Calculated properties

We ran r²SCAN on the point defect In_Ge (site 2 of 2) in Sn2Ge4Te7 (R-3m, #166) (site fraction 1/16) and found that its density of states N(E) averaged over approximately EF ± 0.4 eV is 0.396 states/eV per atom.